copper nickel oxide (Cu2NiO3) in Pmmn, (010) surface, d_slab = 4.7 Å | LDA (remark: not the ground state) | WF: 4.99 eV
calcium indium arsenide (CaInAs) in P4/nmm, (110) surface, d_slab = 11.7 Å | HSE06 | WF: 4.30 eV
Rh3Ga intermetallic, (111) slab, ~13 Å thick, outermost Ga replaced by In | PBEsol | WF: 4.82 eV
HfGeTe, (100) slab, ~10 Å thick, outermost Ge replaced by Si | PBEsol | WF: 4.43 eV
SrNi4P2, (001) film, about 9 Å thick (on the ordered crystal's own axes), with Ba for the outermost Sr | PBEsol | WF: 3.20 eV
calcium gallium silicide (Ca2GaSi) in Amm2, (010) surface, d_slab = 8.8 Å | vdW-DF-cx | WF: 2.28 eV
lanthanum aluminum germanide (LaAlGe2) in Cmcm, (001) surface, d_slab = 11.8 Å | LDA | WF: 3.72 eV
Hf4Ru3Ir intermetallic, (100) slab, parent-cubic {110} orientation, thickness of about 11 Å, with replacement of the outermost ruthenium by iron | mBEEF (remark: doubtful) | WF: 4.35 eV